Relaxed structures from a DFT study of the reaction O-H* + (O)2Zr(NMe2)2* → (O)3Zr(NMe2)* + HNMe2 (later ligand exchange; following O-H* + Zr(NMe2)4 → O-Zr(NMe2)3* + HNMe2 and then O-H* + O-Zr(NMe2)3* → (O)2Zr(NMe2)2* + HNMe2; the grafted Zr is bonded to two O and one OH of the surface) on hydroxylated α-Al2O3(0001), with 15.3 bridging OH per nm²

They can include metastable forms, forms that only their symmetry keeps from distorting, and reference structures, such as a clean host or a free molecule. Many lattices were held, and may come from another functional. Learned potentials proposed many of the starting structures, and made any amorphous part.

A slab (49 Al, 4 C, 31 H, 2 N, 84 O and 1 Zr atoms), relaxed in r2SCAN+rVV10 with the first 35 atoms held:
171
Lattice="12.5758 0 0 -6.2879 10.891 0 0 0 25" pbc="T T F"
Al 0.001 0 6
Al 8.085 1.556 6
Al 3.594 3.112 6
Al -0.897 4.668 6
Al 7.187 6.224 6
Al 2.696 7.78 6
Al -1.796 9.335 6
O 11.002 0.59 6.137
O 1.299 1.069 6.137
O 3.871 1.453 6.137
O 6.511 2.146 6.137
O 9.383 2.625 6.137
O -0.621 3.009 6.137
O 2.019 3.702 6.137
O 4.892 4.181 6.137
O 7.464 4.565 6.137
O -2.472 5.258 6.137
O 0.401 5.737 6.137
O 2.972 6.121 6.137
O 5.612 6.814 6.137
O -4.091 7.293 6.137
O -1.519 7.677 6.137
O 1.121 8.369 6.137
O 3.994 8.848 6.137
O 6.565 9.233 6.137
O -3.37 9.925 6.137
O -0.498 10.404 6.137
O 2.074 10.788 6.137
Al 5.39 1.038 7.002
Al 0.899 2.594 7.002
Al 8.984 4.149 7.002
Al 4.492 5.705 7.002
Al 0.001 7.261 7.002
Al -4.49 8.817 7.002
Al 3.594 10.373 7.002
Al 2.697 0.52 7.278
Al 10.78 2.076 7.279
Al 6.289 3.631 7.278
Al 1.797 5.187 7.28
Al -2.693 6.742 7.278
Al 5.389 8.297 7.279
Al 0.899 9.854 7.278
O 4.274 0.067 8.276
O 6.791 0.563 8.274
O 9.603 0.933 8.277
O -0.211 1.621 8.282
O 2.297 2.113 8.281
O 5.107 2.488 8.276
O 7.87 3.18 8.281
O 10.382 3.671 8.275
O 0.616 4.041 8.277
O 3.376 4.733 8.279
O 5.888 5.226 8.275
O 8.698 5.603 8.279
O -1.115 6.289 8.275
O 1.396 6.78 8.273
O 4.206 7.154 8.277
O 6.971 7.847 8.281
O -3.095 8.339 8.279
O -0.285 8.71 8.272
O 2.483 9.405 8.272
O 4.995 9.893 8.277
O -4.772 10.266 8.282
Al -0.896 4.668 9.145
Al 7.182 6.221 9.149
Al 2.69 7.779 9.149
Al -1.792 9.335 9.146
Al -6.286 10.888 9.145
Al 8.091 1.556 9.153
Al 3.594 3.113 9.153
Al 5.397 1.045 9.601
Al 0.901 2.594 9.613
Al 8.978 4.149 9.607
Al 4.478 5.704 9.61
Al 0.003 7.258 9.609
Al -4.487 8.819 9.603
Al 3.59 10.373 9.603
O 1.316 8.274 10.436
O -0.677 10.305 10.44
O 8.368 0.128 10.459
O 11.196 0.472 10.46
O 1.125 0.951 10.475
O 3.877 1.678 10.459
O 6.7 2.04 10.464
O 9.201 2.519 10.463
O -0.624 3.221 10.463
O 2.197 3.588 10.476
O 4.705 4.075 10.46
O 7.464 4.796 10.466
O -2.297 5.142 10.462
O 0.203 5.623 10.461
O 2.961 6.341 10.46
O 5.795 6.7 10.457
O 8.29 7.202 10.477
O -1.526 7.888 10.456
O 3.806 8.741 10.451
O 6.57 9.448 10.473
O -3.178 9.809 10.475
Al 2.729 0.512 11.367
Al 10.783 2.057 11.387
Al 6.287 3.631 11.387
Al 1.789 5.199 11.435
Al -2.709 6.741 11.388
Al 5.361 8.287 11.371
Al 0.911 9.86 11.392
Al 12.566 0.008 11.706
Al 8.07 1.583 11.723
Al 3.565 3.139 11.718
Al -0.933 4.659 11.701
Al 7.15 6.25 11.716
Al 2.669 7.787 11.715
Al -1.726 9.349 11.706
O 4.211 7.309 12.534
O 6.935 0.465 12.586
H 4.845 0.589 12.647
O 9.611 1.095 12.565
O -0.4 1.519 12.63
O 2.456 1.965 12.606
O 5.106 2.661 12.57
O 7.666 3.107 12.625
O 10.532 3.526 12.607
O 0.598 4.244 12.598
O 3.156 4.641 12.624
O 6.04 5.112 12.612
O 8.678 5.816 12.593
O -1.376 6.161 12.613
O 1.555 6.705 12.609
O 6.704 7.757 12.643
O -0.208 8.941 12.559
O 2.304 9.327 12.621
O 5.131 9.784 12.582
H 3.07 9.928 12.629
O -4.751 10.372 12.607
O -2.198 10.861 12.626
H 0.338 2.156 12.656
H 8.42 3.722 12.655
H 3.879 5.288 12.68
O -2.811 8.227 12.679
H 7.315 8.504 12.663
H -3.601 8.769 12.803
H 7.26 0.11 13.417
H 2.888 1.71 13.426
H -1.63 3.27 13.436
H 6.469 4.824 13.423
H 9.767 1.38 13.466
H 5.257 2.962 13.467
H 0.737 4.579 13.501
H 8.859 6.203 13.451
H 4.378 7.479 13.46
H 5.431 9.515 13.453
H -4.656 10.803 13.461
Zr -0.073 7.204 13.577
H -1.209 9.519 14.536
H 1.114 9.527 15.123
N 0.385 5.885 15.218
N -0.864 8.819 15.196
H 2.44 6.283 15.272
H -1.591 5.193 15.393
H -2.797 8.122 15.576
H 2.005 4.672 15.848
C 1.681 5.728 15.835
H -0.358 4.011 15.875
C -0.616 5.088 15.886
C 0.333 9.336 15.867
C -1.924 8.462 16.137
H 0.135 10.264 16.421
H 0.7 8.579 16.564
H -1.577 7.649 16.778
H -2.217 9.312 16.769
H 1.702 6.078 16.885
H -0.75 5.358 16.952

A slab (49 Al, 4 C, 31 H, 2 N, 84 O and 1 Zr atoms), relaxed in r2SCAN+rVV10 with the first 35 atoms held:
171
Lattice="12.5758 0 0 -6.2879 10.891 0 0 0 25" pbc="T T F"
Al 0.001 0 6
Al 8.085 1.556 6
Al 3.594 3.112 6
Al -0.897 4.668 6
Al 7.187 6.224 6
Al 2.696 7.78 6
Al -1.796 9.335 6
O 11.002 0.59 6.137
O 1.299 1.069 6.137
O 3.871 1.453 6.137
O 6.511 2.146 6.137
O 9.383 2.625 6.137
O -0.621 3.009 6.137
O 2.019 3.702 6.137
O 4.892 4.181 6.137
O 7.464 4.565 6.137
O -2.472 5.258 6.137
O 0.401 5.737 6.137
O 2.972 6.121 6.137
O 5.612 6.814 6.137
O -4.091 7.293 6.137
O -1.519 7.677 6.137
O 1.121 8.369 6.137
O 3.994 8.848 6.137
O 6.565 9.233 6.137
O -3.37 9.925 6.137
O -0.498 10.404 6.137
O 2.074 10.788 6.137
Al 5.39 1.038 7.002
Al 0.899 2.594 7.002
Al 8.984 4.149 7.002
Al 4.492 5.705 7.002
Al 0.001 7.261 7.002
Al -4.49 8.817 7.002
Al 3.594 10.373 7.002
Al 2.695 0.521 7.278
Al 10.781 2.076 7.279
Al 6.288 3.632 7.279
Al 1.798 5.187 7.28
Al -2.694 6.74 7.278
Al 5.39 8.298 7.279
Al 0.9 9.854 7.277
O 4.278 0.066 8.276
O 6.789 0.558 8.277
O 9.6 0.932 8.275
O -0.214 1.623 8.276
O 2.297 2.115 8.275
O 5.107 2.486 8.277
O 7.868 3.179 8.278
O 10.379 3.674 8.276
O 0.616 4.045 8.276
O 3.378 4.735 8.278
O 5.889 5.227 8.274
O 8.7 5.599 8.278
O -1.116 6.291 8.282
O 1.395 6.783 8.279
O 4.207 7.155 8.277
O 6.973 7.846 8.28
O -3.092 8.335 8.277
O -0.285 8.71 8.279
O 2.48 9.401 8.279
O 4.993 9.894 8.276
O -4.772 10.266 8.275
Al 0.007 0.002 9.148
Al 8.089 1.557 9.146
Al -0.894 4.667 9.149
Al -1.796 9.334 9.135
Al 3.592 3.113 9.151
Al 7.186 6.22 9.151
Al 2.695 7.776 9.152
Al 5.388 1.041 9.604
Al 0.898 2.6 9.611
Al 8.978 4.153 9.607
Al 4.484 5.705 9.61
Al -0.003 7.255 9.614
Al -4.494 8.812 9.606
Al 3.599 10.371 9.602
O -0.634 3.229 10.446
O -3.183 9.818 10.449
O 8.369 0.126 10.451
O 11.19 0.476 10.46
O 1.114 0.964 10.46
O 3.871 1.673 10.459
O 6.697 2.03 10.463
O 9.194 2.52 10.459
O 2.205 3.592 10.463
O 4.709 4.072 10.456
O 7.459 4.787 10.46
O -2.293 5.149 10.473
O 0.204 5.633 10.471
O 2.965 6.345 10.463
O 5.798 6.702 10.458
O 8.299 7.184 10.467
O -1.523 7.894 10.48
O 1.3 8.267 10.464
O 3.809 8.742 10.459
O 6.569 9.459 10.459
O -0.678 10.294 10.461
Al 2.697 0.52 11.383
Al 10.779 2.066 11.377
Al 6.286 3.627 11.384
Al 1.8 5.189 11.432
Al -2.704 6.727 11.413
Al 5.398 8.303 11.383
Al 0.926 9.863 11.354
Al 12.559 0.023 11.717
Al 8.064 1.58 11.714
Al 3.573 3.135 11.713
Al -0.936 4.673 11.709
Al 7.149 6.243 11.717
Al 2.7 7.786 11.721
Al -1.827 9.35 11.678
O 4.247 7.324 12.543
O 6.944 0.43 12.595
H 4.813 0.612 12.635
O 9.601 1.09 12.56
O -0.42 1.545 12.616
O 2.446 1.995 12.593
H 0.328 2.169 12.634
O 5.113 2.643 12.56
O 7.658 3.093 12.625
O 10.525 3.531 12.601
H 8.414 3.708 12.649
O 0.604 4.24 12.555
O 3.172 4.637 12.618
O 6.034 5.104 12.605
O 8.678 5.766 12.574
O 1.616 6.694 12.639
O 6.768 7.772 12.62
O -2.961 8.24 12.58
H 7.524 8.386 12.621
O -0.279 8.902 12.613
O 2.276 9.317 12.614
O 5.143 9.785 12.599
O -4.764 10.437 12.564
O -2.206 10.859 12.618
H 3.898 5.28 12.676
O -1.367 6.18 12.68
H 3.029 9.934 12.651
H 7.351 0.163 13.424
H 2.806 1.751 13.449
H -1.631 3.245 13.418
H 6.437 4.819 13.43
H -0.329 9.431 13.423
H 5.523 9.491 13.431
H 9.771 1.366 13.462
H 5.267 2.92 13.464
H 0.701 4.436 13.52
H 8.847 6.008 13.485
H 4.394 7.504 13.471
H -2.753 8.109 13.507
H -4.603 10.709 13.469
Zr 0.076 6.909 13.795
N 0.359 5.252 15.109
H 1.301 9.676 15.091
H -1.615 4.548 15.176
H 2.381 5.775 15.336
N -0.299 8.345 15.31
H -0.214 10.454 15.633
H -0.398 3.351 15.681
C -0.663 4.426 15.707
C 0.406 9.538 15.712
C 1.612 5.17 15.833
H 2 4.137 15.863
H -1.922 7.124 15.861
H -2.188 8.856 16.15
C -1.423 8.057 16.169
H -0.844 4.679 16.767
H 0.747 9.484 16.76
H 1.517 5.519 16.875
H -1.128 7.917 17.224

A slab (49 Al, 2 C, 24 H, 1 N, 84 O and 1 Zr atoms), relaxed in r2SCAN+rVV10 with the first 35 atoms held:
161
Lattice="12.5758 0 0 -6.2879 10.891 0 0 0 25" pbc="T T F"
Al 0.001 0 6
Al 8.085 1.556 6
Al 3.594 3.112 6
Al -0.897 4.668 6
Al 7.187 6.224 6
Al 2.696 7.78 6
Al -1.796 9.335 6
O 11.002 0.59 6.137
O 1.299 1.069 6.137
O 3.871 1.453 6.137
O 6.511 2.146 6.137
O 9.383 2.625 6.137
O -0.621 3.009 6.137
O 2.019 3.702 6.137
O 4.892 4.181 6.137
O 7.464 4.565 6.137
O -2.472 5.258 6.137
O 0.401 5.737 6.137
O 2.972 6.121 6.137
O 5.612 6.814 6.137
O -4.091 7.293 6.137
O -1.519 7.677 6.137
O 1.121 8.369 6.137
O 3.994 8.848 6.137
O 6.565 9.233 6.137
O -3.37 9.925 6.137
O -0.498 10.404 6.137
O 2.074 10.788 6.137
Al 5.39 1.038 7.002
Al 0.899 2.594 7.002
Al 8.984 4.149 7.002
Al 4.492 5.705 7.002
Al 0.001 7.261 7.002
Al -4.49 8.817 7.002
Al 3.594 10.373 7.002
Al 2.696 0.519 7.278
Al 10.779 2.075 7.279
Al 6.289 3.631 7.278
Al 1.797 5.188 7.279
Al -2.694 6.742 7.279
Al 5.391 8.298 7.278
Al 0.898 9.854 7.279
O 4.274 0.07 8.28
O 6.786 0.559 8.277
O 9.598 0.931 8.278
O -0.215 1.625 8.278
O 2.295 2.118 8.279
O 5.105 2.487 8.277
O 7.871 3.176 8.279
O 10.384 3.669 8.278
O 0.614 4.046 8.282
O 3.377 4.735 8.276
O 5.891 5.226 8.273
O 8.703 5.597 8.276
O -1.113 6.291 8.283
O 1.395 6.783 8.277
O 4.21 7.156 8.273
O 6.974 7.845 8.279
O -3.092 8.338 8.277
O -0.286 8.712 8.279
O 2.48 9.401 8.277
O 4.993 9.895 8.273
O -4.773 10.268 8.275
Al 0.002 0 9.141
Al 3.593 3.117 9.145
Al 7.192 6.218 9.148
Al 2.694 7.777 9.145
Al 8.084 1.552 9.153
Al -0.896 4.671 9.155
Al -1.796 9.336 9.153
Al 5.385 1.042 9.606
Al 0.899 2.604 9.607
Al 8.983 4.144 9.607
Al 4.493 5.707 9.603
Al -0.003 7.265 9.612
Al -4.487 8.81 9.605
Al 3.587 10.372 9.604
O 4.713 4.073 10.448
O 2.979 6.353 10.445
O 8.359 0.121 10.46
O 11.187 0.47 10.459
O 1.104 0.966 10.462
O 3.858 1.686 10.463
O 6.696 2.034 10.461
O 9.2 2.514 10.466
O -0.618 3.221 10.472
O 2.194 3.602 10.478
O 7.464 4.783 10.456
O -2.282 5.134 10.463
O 0.211 5.637 10.482
O 5.807 6.697 10.455
O 8.304 7.177 10.461
O -1.527 7.899 10.475
O 1.303 8.274 10.46
O 3.819 8.744 10.453
O 6.569 9.452 10.455
O -3.188 9.82 10.456
O -0.694 10.304 10.46
Al 2.684 0.523 11.365
Al 10.78 2.057 11.384
Al 6.293 3.624 11.381
Al 1.818 5.228 11.43
Al -2.692 6.722 11.394
Al 5.407 8.286 11.379
Al 0.89 9.864 11.397
Al 8.067 1.57 11.725
Al 3.585 3.147 11.699
Al -0.919 4.656 11.722
Al 7.163 6.235 11.716
Al 2.726 7.808 11.703
Al -1.814 9.384 11.724
Al 6.253 10.877 11.705
O 4.26 7.312 12.532
O 4.032 0.022 12.612
O 6.922 0.456 12.577
H 4.797 0.625 12.648
O 9.61 1.082 12.563
O -0.423 1.5 12.634
H 0.41 1.991 12.613
O 2.389 2.056 12.611
O 5.105 2.65 12.563
O 7.664 3.094 12.623
O -2.031 3.518 12.612
H 8.416 3.712 12.635
O 3.184 4.639 12.606
O 6.046 5.101 12.605
O 8.697 5.757 12.557
O -1.359 6.163 12.635
O 1.661 6.698 12.608
O 6.784 7.768 12.613
O -2.952 8.236 12.576
H 7.54 8.38 12.597
O -0.303 8.981 12.64
O 2.269 9.311 12.621
O 5.139 9.758 12.599
O -4.771 10.447 12.557
O 0.612 4.386 12.67
H 3.897 5.293 12.689
H 3.002 9.95 12.683
H 1.055 3.606 13.017
H 7.16 0.125 13.445
H 2.792 1.758 13.433
H -1.632 3.251 13.445
H 6.453 4.813 13.426
H 5.523 9.465 13.43
H 9.762 1.344 13.472
H 5.253 2.947 13.462
H 8.916 5.924 13.473
Zr 0.029 7.264 13.48
H 4.383 7.498 13.462
H -2.887 8.111 13.523
H -4.614 10.701 13.467
H 0.218 5.158 15.431
N -0.065 7.239 15.559
H -0.293 9.274 16.002
C 0.101 5.946 16.188
C -0.167 8.314 16.515
H -0.765 5.672 16.815
H 0.996 5.908 16.832
H -1.028 8.185 17.193
H 0.731 8.391 17.151

A slab (49 Al, 2 C, 24 H, 1 N, 84 O and 1 Zr atoms), relaxed in r2SCAN+rVV10 with the first 35 atoms held:
161
Lattice="12.5758 0 0 -6.2879 10.891 0 0 0 25" pbc="T T F"
Al 0.001 0 6
Al 8.085 1.556 6
Al 3.594 3.112 6
Al -0.897 4.668 6
Al 7.187 6.224 6
Al 2.696 7.78 6
Al -1.796 9.335 6
O 11.002 0.59 6.137
O 1.299 1.069 6.137
O 3.871 1.453 6.137
O 6.511 2.146 6.137
O 9.383 2.625 6.137
O -0.621 3.009 6.137
O 2.019 3.702 6.137
O 4.892 4.181 6.137
O 7.464 4.565 6.137
O -2.472 5.258 6.137
O 0.401 5.737 6.137
O 2.972 6.121 6.137
O 5.612 6.814 6.137
O -4.091 7.293 6.137
O -1.519 7.677 6.137
O 1.121 8.369 6.137
O 3.994 8.848 6.137
O 6.565 9.233 6.137
O -3.37 9.925 6.137
O -0.498 10.404 6.137
O 2.074 10.788 6.137
Al 5.39 1.038 7.002
Al 0.899 2.594 7.002
Al 8.984 4.149 7.002
Al 4.492 5.705 7.002
Al 0.001 7.261 7.002
Al -4.49 8.817 7.002
Al 3.594 10.373 7.002
Al 2.696 0.519 7.278
Al 10.779 2.075 7.279
Al 6.289 3.63 7.278
Al 1.797 5.188 7.279
Al -2.694 6.742 7.279
Al 5.391 8.298 7.277
Al 0.898 9.854 7.28
O 4.274 0.069 8.279
O 6.786 0.558 8.276
O 9.598 0.931 8.279
O -0.215 1.626 8.28
O 2.295 2.12 8.28
O 5.105 2.487 8.277
O 7.871 3.175 8.279
O 10.383 3.668 8.279
O 0.614 4.047 8.284
O 3.376 4.734 8.276
O 5.891 5.226 8.272
O 8.703 5.596 8.276
O -1.114 6.29 8.283
O 1.394 6.781 8.277
O 4.21 7.156 8.271
O 6.974 7.845 8.277
O -3.092 8.338 8.277
O -0.287 8.71 8.279
O 2.481 9.402 8.275
O 4.994 9.896 8.272
O -4.772 10.269 8.275
Al 0.003 0.001 9.141
Al 3.594 3.117 9.146
Al 7.191 6.219 9.146
Al 2.694 7.777 9.144
Al 8.083 1.55 9.155
Al -0.898 4.671 9.154
Al -1.797 9.335 9.155
Al 5.385 1.039 9.607
Al 0.9 2.604 9.609
Al 8.979 4.141 9.606
Al 4.493 5.707 9.602
Al -0.002 7.267 9.612
Al -4.485 8.812 9.603
Al 3.586 10.374 9.604
O 4.71 4.072 10.449
O 2.982 6.354 10.444
O 3.826 8.746 10.449
O 8.358 0.12 10.461
O 11.188 0.471 10.46
O 1.107 0.967 10.462
O 3.858 1.686 10.462
O 6.694 2.031 10.462
O 9.198 2.513 10.467
O -0.618 3.224 10.475
O 2.19 3.605 10.482
O 7.46 4.781 10.456
O -2.287 5.133 10.463
O 0.207 5.643 10.493
O 5.806 6.698 10.452
O 8.299 7.177 10.457
O -1.532 7.891 10.472
O 1.311 8.273 10.454
O 6.573 9.455 10.453
O -3.185 9.817 10.456
O -0.692 10.299 10.459
Al 2.69 0.518 11.367
Al 10.778 2.054 11.384
Al 6.29 3.621 11.382
Al 1.821 5.236 11.429
Al -2.705 6.724 11.388
Al 5.412 8.292 11.375
Al 0.889 9.853 11.405
Al 8.063 1.563 11.727
Al 3.58 3.146 11.701
Al -0.931 4.653 11.719
Al 7.154 6.233 11.712
Al 2.738 7.819 11.7
Al -1.801 9.375 11.728
Al 6.259 10.883 11.705
O 4.27 7.316 12.529
O 4.039 0.014 12.611
O 6.916 0.448 12.578
O 9.61 1.08 12.563
O -0.417 1.509 12.631
H 0.415 2.004 12.605
O 2.393 2.05 12.613
O 5.102 2.65 12.563
O 7.66 3.089 12.624
O 10.541 3.514 12.615
H 8.412 3.707 12.637
O 3.177 4.639 12.609
O 6.039 5.099 12.604
O 8.684 5.754 12.555
O -1.391 6.154 12.647
O 1.682 6.716 12.611
O 6.788 7.769 12.611
O -2.959 8.237 12.571
H 7.547 8.376 12.592
O -0.287 8.944 12.624
O 2.287 9.322 12.616
O 5.148 9.763 12.6
O -4.767 10.448 12.558
H 4.806 0.615 12.65
O 0.599 4.422 12.682
H 3.892 5.291 12.695
H 3.012 9.97 12.664
H 1.033 3.669 13.091
H 2.8 1.753 13.433
H -1.63 3.239 13.442
H 6.447 4.813 13.426
H 5.543 9.464 13.423
H 7.138 0.116 13.45
H 9.759 1.334 13.475
H 5.253 2.941 13.463
H 8.888 5.947 13.47
Zr 0.026 7.202 13.476
H 4.395 7.508 13.458
H -2.893 8.131 13.52
H -4.611 10.708 13.466
H 1.692 8.616 15.281
N 0.019 7.368 15.545
H -1.607 6.176 16.119
C 1.055 8.221 16.087
C -0.839 6.819 16.565
H 0.639 9.089 16.626
H 1.713 7.683 16.79
H -1.355 7.606 17.141
H -0.28 6.206 17.292

A slab (49 Al, 2 C, 24 H, 1 N, 84 O and 1 Zr atoms), relaxed in r2SCAN+rVV10 with the first 35 atoms held:
161
Lattice="12.5758 0 0 -6.2879 10.891 0 0 0 25" pbc="T T F"
Al 0.001 0 6
Al 8.085 1.556 6
Al 3.594 3.112 6
Al -0.897 4.668 6
Al 7.187 6.224 6
Al 2.696 7.78 6
Al -1.796 9.335 6
O 11.002 0.59 6.137
O 1.299 1.069 6.137
O 3.871 1.453 6.137
O 6.511 2.146 6.137
O 9.383 2.625 6.137
O -0.621 3.009 6.137
O 2.019 3.702 6.137
O 4.892 4.181 6.137
O 7.464 4.565 6.137
O -2.472 5.258 6.137
O 0.401 5.737 6.137
O 2.972 6.121 6.137
O 5.612 6.814 6.137
O -4.091 7.293 6.137
O -1.519 7.677 6.137
O 1.121 8.369 6.137
O 3.994 8.848 6.137
O 6.565 9.233 6.137
O -3.37 9.925 6.137
O -0.498 10.404 6.137
O 2.074 10.788 6.137
Al 5.39 1.038 7.002
Al 0.899 2.594 7.002
Al 8.984 4.149 7.002
Al 4.492 5.705 7.002
Al 0.001 7.261 7.002
Al -4.49 8.817 7.002
Al 3.594 10.373 7.002
Al 2.696 0.519 7.278
Al 10.779 2.075 7.279
Al 6.289 3.63 7.278
Al 1.797 5.189 7.279
Al -2.694 6.742 7.279
Al 5.391 8.298 7.277
Al 0.898 9.854 7.28
O 4.274 0.069 8.28
O 6.786 0.558 8.277
O 9.598 0.931 8.279
O -0.215 1.626 8.279
O 2.295 2.12 8.28
O 5.105 2.487 8.276
O 7.871 3.175 8.279
O 10.384 3.668 8.279
O 0.614 4.047 8.283
O 3.376 4.735 8.276
O 5.891 5.226 8.272
O 8.702 5.596 8.276
O -1.113 6.29 8.282
O 1.394 6.781 8.277
O 4.21 7.156 8.272
O 6.974 7.845 8.277
O -3.092 8.338 8.277
O -0.287 8.71 8.279
O 2.481 9.402 8.276
O 4.994 9.896 8.272
O -4.773 10.269 8.275
Al 0.003 0.001 9.14
Al 3.594 3.117 9.146
Al 7.191 6.218 9.146
Al 2.694 7.777 9.145
Al 8.083 1.55 9.155
Al -0.898 4.672 9.153
Al -1.797 9.335 9.156
Al 5.385 1.039 9.607
Al 0.9 2.604 9.608
Al 8.979 4.141 9.606
Al 4.492 5.707 9.603
Al -0.002 7.267 9.612
Al -4.485 8.812 9.603
Al 3.586 10.373 9.604
O 4.71 4.073 10.449
O 2.982 6.354 10.445
O 8.358 0.12 10.462
O 11.188 0.471 10.46
O 1.107 0.967 10.462
O 3.858 1.686 10.462
O 6.694 2.032 10.462
O 9.198 2.514 10.466
O -0.618 3.223 10.474
O 2.191 3.605 10.482
O 7.461 4.782 10.456
O -2.286 5.133 10.462
O 0.207 5.642 10.491
O 5.807 6.698 10.452
O 8.3 7.178 10.458
O -1.531 7.892 10.472
O 1.31 8.273 10.456
O 3.825 8.746 10.451
O 6.572 9.454 10.453
O -3.185 9.817 10.456
O -0.692 10.299 10.461
Al 2.69 0.518 11.367
Al 10.778 2.054 11.383
Al 6.29 3.621 11.381
Al 1.821 5.236 11.43
Al -2.705 6.724 11.387
Al 5.412 8.291 11.376
Al 0.889 9.853 11.407
Al 8.063 1.564 11.727
Al 3.58 3.146 11.701
Al -0.93 4.652 11.716
Al 7.154 6.233 11.713
Al 2.736 7.818 11.703
Al -1.801 9.375 11.73
Al 6.259 10.882 11.704
O 4.269 7.315 12.529
O 4.038 0.015 12.612
O 6.917 0.449 12.579
O 9.61 1.082 12.564
O -0.417 1.508 12.631
H 0.416 2.001 12.606
O 2.392 2.052 12.612
O 5.103 2.65 12.562
O 7.661 3.09 12.624
O 10.542 3.515 12.613
H 8.412 3.709 12.637
O 3.178 4.64 12.608
O 6.04 5.099 12.604
O 8.686 5.754 12.556
O -1.389 6.153 12.642
O 1.678 6.716 12.613
O 6.787 7.768 12.612
O -2.957 8.236 12.573
H 7.547 8.376 12.595
O -0.288 8.945 12.628
O 2.285 9.321 12.619
O 5.147 9.762 12.599
O -4.768 10.447 12.558
H 4.805 0.616 12.651
O 0.599 4.419 12.68
H 3.892 5.292 12.694
H 3.011 9.968 12.669
H 1.035 3.659 13.076
H 2.798 1.754 13.434
H -1.628 3.246 13.442
H 6.449 4.812 13.425
H 5.541 9.466 13.425
H 7.142 0.118 13.451
H 9.76 1.352 13.471
H 5.254 2.942 13.462
H 8.889 5.951 13.47
Zr 0.02 7.202 13.478
H 4.394 7.506 13.459
H -2.882 8.128 13.522
H -4.61 10.707 13.466
H 1.552 8.663 15.469
N -0.052 7.308 15.554
H -1.616 5.973 15.964
C 0.923 8.151 16.211
C -0.902 6.616 16.492
H 0.448 8.932 16.829
H 1.595 7.576 16.87
H -1.483 7.313 17.121
H -0.326 5.972 17.178

A slab (49 Al, 2 C, 24 H, 1 N, 84 O and 1 Zr atoms), relaxed in r2SCAN+rVV10 with the first 35 atoms held:
161
Lattice="12.5758 0 0 -6.2879 10.891 0 0 0 25" pbc="T T F"
Al 0.001 0 6
Al 8.085 1.556 6
Al 3.594 3.112 6
Al -0.897 4.668 6
Al 7.187 6.224 6
Al 2.696 7.78 6
Al -1.796 9.335 6
O 11.002 0.59 6.137
O 1.299 1.069 6.137
O 3.871 1.453 6.137
O 6.511 2.146 6.137
O 9.383 2.625 6.137
O -0.621 3.009 6.137
O 2.019 3.702 6.137
O 4.892 4.181 6.137
O 7.464 4.565 6.137
O -2.472 5.258 6.137
O 0.401 5.737 6.137
O 2.972 6.121 6.137
O 5.612 6.814 6.137
O -4.091 7.293 6.137
O -1.519 7.677 6.137
O 1.121 8.369 6.137
O 3.994 8.848 6.137
O 6.565 9.233 6.137
O -3.37 9.925 6.137
O -0.498 10.404 6.137
O 2.074 10.788 6.137
Al 5.39 1.038 7.002
Al 0.899 2.594 7.002
Al 8.984 4.149 7.002
Al 4.492 5.705 7.002
Al 0.001 7.261 7.002
Al -4.49 8.817 7.002
Al 3.594 10.373 7.002
Al 2.697 0.52 7.278
Al 10.78 2.075 7.279
Al 6.289 3.631 7.277
Al 1.797 5.187 7.28
Al -2.693 6.742 7.28
Al 5.389 8.297 7.278
Al 0.899 9.855 7.278
O 4.274 0.068 8.275
O 6.79 0.563 8.273
O 9.602 0.932 8.276
O -0.213 1.621 8.281
O 2.296 2.114 8.277
O 5.107 2.49 8.274
O 7.871 3.181 8.279
O 10.382 3.671 8.276
O 0.614 4.042 8.278
O 3.376 4.734 8.276
O 5.889 5.227 8.274
O 8.7 5.603 8.28
O -1.115 6.289 8.281
O 1.395 6.781 8.277
O 4.206 7.154 8.277
O 6.973 7.846 8.281
O -3.091 8.338 8.281
O -0.286 8.709 8.275
O 2.48 9.403 8.275
O 4.993 9.891 8.276
O -4.772 10.265 8.28
Al 3.594 3.114 9.148
Al -0.897 4.667 9.15
Al -1.791 9.337 9.148
Al -6.287 10.887 9.144
Al 8.089 1.557 9.153
Al 7.185 6.221 9.151
Al 2.69 7.78 9.151
Al 5.396 1.048 9.602
Al 0.901 2.594 9.609
Al 8.979 4.15 9.609
Al 4.483 5.705 9.607
Al -0.001 7.257 9.609
Al -4.487 8.815 9.605
Al 3.588 10.372 9.603
O -0.68 10.305 10.439
O 8.367 0.13 10.454
O 11.195 0.47 10.457
O 1.12 0.954 10.47
O 3.873 1.684 10.45
O 6.701 2.045 10.459
O 9.202 2.519 10.462
O -0.624 3.22 10.462
O 2.203 3.589 10.464
O 4.706 4.078 10.457
O 7.465 4.798 10.465
O -2.293 5.14 10.468
O 0.204 5.621 10.47
O 2.962 6.342 10.457
O 5.797 6.702 10.457
O 8.297 7.199 10.479
O -1.516 7.889 10.48
O 1.303 8.27 10.454
O 3.802 8.739 10.452
O 6.568 9.448 10.47
O -3.182 9.81 10.469
Al 2.716 0.521 11.361
Al 10.783 2.051 11.384
Al 6.288 3.636 11.386
Al 1.798 5.197 11.413
Al -2.703 6.733 11.404
Al 5.361 8.286 11.374
Al 0.913 9.88 11.389
Al 12.561 0.001 11.707
Al 8.072 1.591 11.726
Al 3.57 3.136 11.71
Al -0.933 4.651 11.712
Al 7.154 6.254 11.719
Al 2.673 7.781 11.72
Al -1.758 9.379 11.71
O 4.214 7.307 12.537
O 4.062 0 12.597
O 6.929 0.478 12.568
H 4.825 0.605 12.647
O 9.611 1.087 12.559
O -0.402 1.514 12.626
O 2.443 1.981 12.602
H 0.348 2.135 12.633
O 5.108 2.664 12.564
O 7.666 3.113 12.623
O 10.532 3.514 12.604
O 0.618 4.219 12.571
O 3.151 4.633 12.62
O 6.04 5.117 12.609
O 8.68 5.812 12.594
O -1.366 6.13 12.64
O 1.568 6.675 12.622
O 6.719 7.768 12.634
H 7.331 8.516 12.627
O -0.238 9.018 12.602
O 2.286 9.316 12.615
O 5.125 9.779 12.583
O -4.756 10.376 12.6
H 8.417 3.732 12.654
H 3.869 5.284 12.694
O -2.776 8.21 12.685
H 3.045 9.924 12.651
H -3.561 8.704 12.946
H 7.156 0.135 13.435
H 2.882 1.699 13.41
H -1.653 3.242 13.438
H 6.461 4.828 13.424
H 9.766 1.339 13.469
H 5.262 2.947 13.466
H 0.94 4.33 13.467
H 8.869 6.166 13.466
Zr -0.073 7.299 13.489
H 4.363 7.474 13.467
H 5.432 9.507 13.451
H -4.655 10.79 13.462
H 1.617 8.673 15.4
N 0.046 7.286 15.564
H -1.478 5.927 16.034
C 1.041 8.142 16.172
C -0.733 6.558 16.535
H 1.762 7.57 16.781
H 0.59 8.905 16.829
H -0.106 5.899 17.161
H -1.277 7.23 17.22
